Calculated properties

HfRh5 in No. 65, +3% biaxial strain in the (100) plane by PBEsol => electronic DOS in a window of about ±0.2 eV centered on the Fermi energy 1.196 states/eV per atom, strain energy per atom 26.79 meV per atom, mean biaxial stress (tension positive) 9.399 GPa
GaAl3BAs5 in No. 160, R3m order with 29% unlike pairs by r²SCAN => cell volume per atom 21.1 Å3/atom